First-principles data

CaSi2 (space group R-3m), randomly placed Si atoms on Ca sites, 6.1 per 100 lattice sites, or 18% of the Ca sites by DFT (PBEsol) (remark: many defects may have changed form on relaxing; not fully relaxed) => typical Ca–Ca nearest-neighbor distance 3.77 Å, typical nearest-neighbor distance from Ca to Si 2.92 Å, typical Si–Si nearest-neighbor distance 2.38 Å